Compound & Space group & Case & Theory & Result \\
\hline
Na$_4$Br$_3$F & Pm-3m, no. 221 & - & DFT (r2SCAN) & volume 23.7 Å³/atom \\
HfZrN$_2$ & I4$_1$/amd, no. 141 & - & rev-vdW-DF2 & density of states within about 0.2 eV of the Fermi level 0.293 states/eV per atom \\
Nb$_2$AsP & Imm2, no. 44 & (100) slab, 6.7 Å thick film & DFT (PBEsol) & work function 4.65 eV \\
MgHgZnTe$_3$ & P3m1, no. 156 & neutral antisite tellurium on the zinc sublattice (Te$_{\mathrm{Zn}}$), 24-atom supercell, referenced to the pure elements & MACE-MPA-0+D3(BJ) (machine-learned potential) & formation energy 2.07 eV \\